Calculated properties

formula; case; method; remark; core-level Zn 2p3/2 binding-energy shift (relative to the substrate's own line) [eV]
hydroxyl-terminated wurtzite ZnO(0001) with bridging OH at a surface density of 5.6 nm⁻²; "surface Zn atom (bonded to 4 O; 1.3 Å below the adsorbate-free surface's top heavy atom; one of 2 alike) beside intact adsorbed acetic acid, surface coverage 0.92 nm⁻²"; PBEsol ΔSCF on r2SCAN+rVV10 geometries; "the slab has an unscreened polarization field; the slab's own field lowers the top's lines by roughly 0.2 eV against the substrate's; at best metastable, as a reacted form is lower; a bond of the surface opens"; 0.36
bare a-InGaZnO4 surface; "surface Zn atom (bonded to 3 O, and to N of the adsorbate; 1.6 Å below the adsorbate-free surface's top heavy atom) beside intact adsorbed In(NMe2)3, surface coverage 0.86 nm⁻²"; PBEsol ΔSCF on r2SCAN+rVV10 geometries; "its lab check passed, but had no case like this; one small patch, and a learned potential made the glass"; 0.25